Simulation summary

We ran r²SCAN on an O atom (bonded to 1 In and 2 Ga; 2.48 Å from the defect) at an O vacancy (charge 0; the missing O was bonded to 3 In and 1 Ga; nearest metals In at 1.7 Å, Ga at 1.8 Å, In at 2.2 Å, In at 2.6 Å and Ga at 3.0 Å) in amorphous In-Ga oxide (In:Ga = 1:1) (remark: such values missed their lab check; a learned potential made the glass) and found that its nuclear quadrupole coupling constant C_Q of ¹⁷O is 5.76 MHz and its asymmetry parameter of the nuclear quadrupole interaction is 0.25.

We ran B3LYP-D4/C-PCM on the second transition state in the aqueous oxidation of the Ge-Ge bond of Ge(OGeH3)3-GeH3 (a cluster model of germanium under its native oxide) by HO2⁻ (3 further explicit waters, etchant at 1 mol/L, multistep oxidation; at this point: Ge-O forms, Ge-Ge breaks and O-O breaks) and found that its interatomic distance r(Ge-Ge) for the bond to the departing group is 2.599 Å and its abs(ν_imag) is 495 1/cm.

When Al on Hf's site next to C on O's site in HfZrO4 (space group Pc) (polar orthorhombic phase, Hf and Zr in alternate (001) planes, charge 0, spin 1/2, on the O site with 2 Hf and 1 Zr at a mean 2.11 Å, about C1 symmetry, nucleus: Zr with 7 O at 2.09 to 2.26 Å, 3.15 Å from the atom with the most spin) is calculated with DD-PBE0 on HSE06 geometries (remark: the isotropic part lacks core polarization), the axial hyperfine parameter b of ⁹¹Zr (defined by A∥ = a + 2b) is -1.56 MHz.

We ran RPBE on r²SCAN+rVV10 geometries on one Ca atom on free-standing monolayer 1H-MoSe2 with a vacancy of one Mo and three of its Se neighbours (cut from the upper face) (remark: the same calculation in r2SCAN+rVV10 missed its lab check) and found that its binding energy at the most stable site, relative to the free atom (positive = bound) is 3.32 eV and its most favorable site energy, adatom on the perfect sheet as reference is -2.88 eV.

We ran dielectric-dependent r²SCAN hybrid on r²SCAN geometries on Si-site V at the Si-core 90° partial (Shockley type, basal plane) in SiC (space group No. 186) (4H polytype, Burgers vector 1/3⟨1-100⟩, line along ⟨11-20⟩, glide plane (0001), core structure: glide set, with the single-period reconstruction, one defect per 12.3 Å of line) (remark: the same calculation in r2SCAN missed its lab check in Si) and found that its segregation energy to the dislocation for charge state 0, sign chosen so that positive means attraction is 1.00 eV.

We ran r²SCAN+rVV10 on a 1T-SnS2-monolayer-supported Ag2 cluster (adsorption only, no surface reaction) (remark: this method missed its lab check) and found that its E(heaped or upright) − E(flat-lying) is 0.40 eV.

When a surface Hf atom (bonded to 6 O, and to O of the adsorbate; 1.9 Å below the adsorbate-free surface's top heavy atom; one of 4 alike) beside intact adsorbed Cr(CO)6 on hydroxylated monoclinic HfO2(-111) surface (2.3 terminal OH/nm², 2.3 bridging OH/nm²) (adsorption density 0.76 nm⁻²) is calculated with r²SCAN on r²SCAN+rVV10 geometries (remark: a bond of the surface opens), the Hf Bader charge (ground state) is 2.65 e and the initial-state Hf 4f7/2 CLS range over like atoms (max − min) is 0.23 eV.

When layered hexagonal (held flat) GaN with Lu on 33.3% of the cation sites (clamped to the wurtzite phase's (0001) plane at -3% biaxial strain, one quasi-random Ga32Lu16N48 cell) is calculated with r²SCAN+rVV10 (remark: not checked against measurements), the unit-cell edge length a is 3.257 Å and the unit-cell edge c is 5.833 Å.

When an O-vacancy defect near the SiO2/Si0.75Ge0.25(001) interface, Si0.75Ge0.25 strain-free (site in the amorphous SiO2 film, 3.1 Å off interface 1, CN = 2 (Si)) is calculated with HSE (remark: one site in one model; shallow levels aren't counted), the stable charge state q for EF anywhere in the Si0.75Ge0.25 band gap is 0.00 e.

We ran HSE06 ΔSCF on r²SCAN+rVV10 geometries on a Cl atom (in ClMoO2; bonded to Mo) of reacted MoO2Cl2 (split into ClMoO2 (on Si) and Cl (on Si)) on bare Si(100) in the p(2×2) buckled-dimer reconstruction (adsorption density 0.85 nm⁻²) (remark: its lab check passed, but had no case like this; other products may be lower) and found that its EB(Cl 2p3/2) (adsorbate-free surface E_vac = 0, calibrated to one experimental line) is 203.87 eV.

We ran r²SCAN on Al on Ga's site next to Si on Ga's site in β-Ga2O3 (space group C2/m) (charge +1, at a 6-fold site of Ga and a 4-fold site of Ga, Cs symmetry, local vibrational mode: the 3rd highest of 4) (remark: its lab check passed, but had no case like this) and found that its ²⁸Si→³⁰Si isotope shift of the harmonic frequency for the defect's Si atom is -9.1 1/cm.

We ran DD-PBE0 on HSE06 geometries on Si on In's site next to interstitial H in zinc-blende InP (space group F-43m) (charge +1, spin 1/2, about C3v symmetry, nucleus: In with 4 P at 2.54 to 2.59 Å, 6.86 Å from the atom with the most spin, mean of 3 alike) (remark: this charge is never the stable one) and found that its Voronoi spin population of the atom is 0.018 electrons.

When the etch step *AsH + HF(g) → F (on 1 In) + *AsH-H (HF splitting its H-F bond; once the site has reacted with 1 HF) on pristine InAs(110) (1.57 nm² surface cell) is calculated with HSE06-D3(BJ)//r²SCAN+rVV10 (remark: its k-points omit Γ, so the gap may be too wide; the product is barely a minimum), the calculated energy gap Eg of the thin slab with its surface states after reaction, before product desorption is 2.03 eV.

We ran r²SCAN on antisite Ga on the P sublattice in 3C-GaP (global-minimum configuration found for each charge state) (remark: not checked against measurements) and found that its relaxation volume in charge state -2 with the Fermi level at the valence band maximum is 8.3 Å^3, its relaxation volume in charge state -2 with the Fermi level at the conduction band minimum is 14.4 Å^3, its strain derivative of the defect formation energy, dE_f/dε, for biaxial tension in the (001) plane, q = -2, EF at the VBM is -52 meV/% and its dE_f/dε (uniaxial stress ∥ [110], tensile ε > 0, q = -2, EF = E_VBM) is -26 meV/%.

When an O atom (of a hydroxyl; neighbours Zn at 2.03 Å (which has 4 O), Zn at 2.12 Å (5 O), In at 2.37 Å (5 O); H at 0.968 Å; 0.97 Å from the defect) at interstitial H (charge -1; as a hydroxyl; nearest metals Zn at 2.5 Å, Zn at 2.6 Å, In at 2.8 Å, Ga at 2.9 Å and Zn at 3.1 Å) in amorphous InGaZnO4 with a low mass density of 5.24 g cm⁻³ is calculated with r²SCAN (remark: such values missed their lab check; a learned potential made the glass; the structure isn't a minimum in HSE06; metals trap two of the electrons, and in HSE06 such forms are almost never as stable as charge +1), the nuclear quadrupole coupling constant C_Q of ¹⁷O is -6.33 MHz and the asymmetry parameter of the nuclear quadrupole interaction is 0.68.

When a Ga atom (bonded to 4 O; 3.12 Å from the defect) at an O vacancy (charge +2; the missing O was bonded to 1 In and 3 Ga; nearest metals Ga at 2.1 Å, Ga at 2.2 Å, Ga at 2.3 Å, In at 2.5 Å and Ga at 3.1 Å) in amorphous 1:4:1 indium-gallium-zinc oxide is calculated with HSE06 on r²SCAN geometries (remark: such values missed their lab check; a learned potential made the glass; includes a lasting rearrangement of the glass), the ⁷¹Ga C_Q is 5.8 MHz.

When an O atom (bonded to 1 Ga and 3 Zn; 2.87 Å from the defect) at an O vacancy (charge 0; the missing O was bonded to 2 Ga and 2 Zn; nearest metals Ga at 1.5 Å, Ga at 1.6 Å, Zn at 2.5 Å, Zn at 2.8 Å and Zn at 3.3 Å) in amorphous 1:1:4 indium-gallium-zinc oxide is calculated with r²SCAN (remark: not checked against measurements; a learned potential made the glass; includes a lasting rearrangement of the glass; with the core hole its sign may differ), the initial-state O 1s core-level shift (CLS) from the mean O binding energy in the defect-free film is -0.03 eV and the initial-state chemical shift of the O 1s XPS binding energy from the same atom's defect-free value is -0.25 eV.

We ran HSE06 on r²SCAN geometries on an O atom (bonded to 2 Ga and 1 Zn; 3.65 Å from the defect) at an O vacancy holding one H (charge +1; as H on metal; the missing O was bonded to 2 Ga and 1 Zn; nearest metals Ga at 1.9 Å, Zn at 2.0 Å, Ga at 2.5 Å, Ga at 2.5 Å and Zn at 3.5 Å) in Ga-Zn-O in the amorphous phase (Ga:Zn at. ratio 2:1) (remark: such values missed their lab check; a learned potential made the glass; includes a lasting rearrangement of the glass) and found that its nuclear quadrupole coupling constant C_Q of ¹⁷O is 5.57 MHz.

We ran rev-vdW-DF2 on the reaction Ti(CH3)2(Cp)* → Ti(CH3)2* + (Cp)* on Si-terminated TiSi(210) (axes b < c < a) (remark: this method missed its lab check; DFT didn't follow the whole path) and found that its forward activation barrier from the adsorbed reactant is 1.29 eV.

We ran HSE06 (partly with r²SCAN force constants) + T-matrix on the oxygen monovacancy (V_O) in bixbyite In2O3 (space group No. 206) (charge state +2) (remark: not checked against measurements; the defect's scattering is probably a little low; a charged defect's resonance can depend on the cell's size; the change in the bonds probably reaches beyond the atoms calculated; a lower structure may have been missed; this charge state may not be the stable one) and found that its f_res,min from the phonon scattering phase shifts, sharp or broad resonance is 3.2 THz.

We ran r²SCAN+rVV10 on zinc-blende-type AlN alloyed with Ca and Ge at cation fractions of 25% and 25%, respectively (0 GPa, Al24Ca12Ge12N48 quasirandom supercell, single configuration) and found that its ECN of N is 3.3 and its average bond distance of N to its bonded neighbors is 1.917 Å.

When N on O's site with added H near the interface of amorphous Al2O3 on bixbyite In2O3(001) (7.2 Å into the bixbyite In2O3 from interface 1) is calculated with HSE (remark: one site in one model; shallow levels aren't counted; the passivant doesn't stay bonded at the defect; a nearby site is lower; a lower state of another sort isn't counted; includes a wider rearrangement of the stack; a more oxidized form may be more stable; its depth differs with its charge), the thermodynamically stable charge state q at EF = Ev of bixbyite In2O3 is 6 e.

We ran r²SCAN on an O atom (bonded to 2 In and 2 Zn; 3.61 Å from the defect) at an O vacancy with one H 3.3 Å away (charge -1; as H on metal; the missing O was bonded to 3 In and 1 Zn; the metals nearest to the vacant site are In at 1.8 Å, In at 1.9 Å, In at 2.0 Å, In at 3.4 Å and In at 3.5 Å) in amorphous In-Zn oxide (In:Zn = 2:1) (remark: not checked against measurements; a learned potential made the glass; metals trap two of the electrons, and in HSE06 such forms are almost never as stable as charge +1; without the cell's charged background, about 0.2 eV higher per unit of positive charge; with the core hole its sign may differ) and found that its initial-state O 1s core-level shift (CLS) from the mean O binding energy in the defect-free film is 0.46 eV and its initial-state chemical shift of the O 1s XPS binding energy from the same atom's defect-free value is 0.09 eV.

When OH adsorbed on Rh(211) precovered with 5.6 Cl per nm² (1.07 nm² cell) is calculated with r²SCAN+rVV10//rev-vdW-DF2 (remark: the same calculation in rev-vdW-DF2 missed its lab check on clean surfaces; the slab's lower magnetic state isn't used), the energy of formation from H2O(g) and H2(g) is 0.00 eV and the ΔE_ads relative to the clean surface (positive = weaker adsorption) is 0.70 eV.

When a substitutional W impurity at the Ru site in RuSi (space group No. 221) (Δμi ≤ 0 and vacancy E_f ≥ 0 as the only bounds on the rich limits, no limits from other compounds) is calculated with r²SCAN (remark: not checked against measurements; may not be converged with the cell's size), the W impurity formation energy in the Ru-rich limit, referenced to bulk W is 0.49 eV and the W impurity formation energy in the Si-rich limit, referenced to bulk W is 0.22 eV.

When the reaction CH2C(O)O* + O* → CHC(O)O* + OH* on Pt(111) is calculated with harmonic transition-state theory on r²SCAN+rVV10//rev-vdW-DF2 (remark: the same calculation in rev-vdW-DF2 missed its lab check on barriers), the log10 of the forward reaction rate per site in s⁻¹ at unit coverages and 200 °C is -2.3, the log10 of the forward reaction rate per site in s⁻¹ at unit coverages and 300 °C is 0.5, the log10 of the forward reaction rate per site in s⁻¹ at unit coverages and 400 °C is 2.4 and the log10 kb (s⁻¹ per site, unit coverages) at 300 °C is 1.3.

When Cu3Au(100) surface (space group No. 221) (L12 structure, 18.7 Å slab, relaxed in the 1×1 cell, cut between atomic planes 1.87 Å apart, with Cu outermost on one side and Cu and Au on the other, on the side cut with Cu and Au outermost, for the Cu atom 1.86 Å below the outermost atom) is calculated with r²SCAN, the vertical shift from the bulk lattice site (positive towards the vacuum) is 0.01 Å, the lateral atomic relaxation from the bulk-truncated position is 0.00 Å, the Bader charge is 0.21 e and the minimum Cu-Cu distance is 2.553 Å.

When an In atom (bonded to 6 O; to 5 O without the defect; 3.32 Å from the defect) at an O vacancy holding two H (charge 0; as two H on metals; the missing O was bonded to 3 In; nearest metals In at 2.0 Å, In at 2.1 Å, In at 2.2 Å, In at 3.3 Å and Zn at 3.3 Å) in amorphous In-Zn oxide (In:Zn = 5:1) is calculated with r²SCAN (remark: such values missed their lab check, which had only other elements; a learned potential made the glass), the ¹¹⁵In NMR quadrupolar coupling parameter C_Q is -110 MHz and the asymmetry parameter of the nuclear quadrupole interaction is 0.57.

When a substitutional Mg impurity at the Ge site in hexagonal GeO2 (total magnetic moment 0 μB for q = 0 and 1 μB for q = -1, metastable configuration at q = 0) is calculated with HSE (remark: it has rearranged away from the named sites), the (0/-) CTL above the VBM is 2.04 eV and the (0/-) CTL below the CBM is 3.54 eV.

When the etch step (*N)3Si(OH) + H2O(g) + H2O(g) → (*N)2Si(OH)2 + *NH + H2O(g) (H2O breaking the Si-N back bond, with a second H2O as the proton's relay) on amorphous Si3N4 with 4.3 NH2 and 4.3 NH per nm² (at the Si that starts bonded to O at 1.65, N at 1.73, N at 1.78 and N at 1.79 Å, whose 1.78 Å bond breaks, 1.16 nm² cell) is calculated with HSE06-D3(BJ)//r²SCAN+rVV10 (remark: not checked against measurements; a better way to the gas may need less; its edge-sharing tetrahedra may be unusually reactive; one patch of a glass that a learned potential made; one site of one small amorphous model; the surface is metastable, as it has a lower form), the E_des of the gaseous product is 0.48 eV.

We ran r²SCAN+rVV10 on EtOH adsorbed on bare ZrN(100) (coverage 0.73 per nm², intact) (remark: this method missed its lab check) and found that its ΔE_ads (negative means binding) is -1.01 eV.

When the reaction MoF6* → MoF5* + F* on Mo(110) precovered with 3.6 CH3 per nm² (1.12 nm² cell) is calculated with harmonic transition-state theory on RPBE//rev-vdW-DF2 (remark: it may split as it lands; the saddle is mainly another motion than the bond's breaking; may be too fast, as any rise to the separated fragments isn't counted; further bonds break past the saddle), the base-10 logarithm of the forward reaction rate constant in s⁻¹ at 200 °C is 7.1, the base-10 logarithm of the forward reaction rate constant in s⁻¹ at 300 °C is 8.1 and the base-10 logarithm of the forward reaction rate constant in s⁻¹ at 400 °C is 8.8.